DFT results

| compound | system | functional | remark | defect-to-DW binding energy (positive means attraction) [eV] | defect energy offset between the two domains, magnitude [eV] |
|---|---|---|---|---|---|
| H(O) substitutional point defect at the 180° domain wall with (010) wall plane in FE orthorhombic Pca2_1 Hf0.5Zr0.5O2 | with the tetragonal pattern reversed and the polar layers in register, which is locally Pbca, cations ordered in planes that alternate along c, charge +1, defect at (0.25, 0.25, 0.25) of the non-polar parent's cell, 4-fold O site, one defect per 53 Å² of wall | PBEsol on r²SCAN+rVV10 geometries | not checked against measurements; uncorrected for its images' field, which can attract the wall | -0.003 | 0.002 |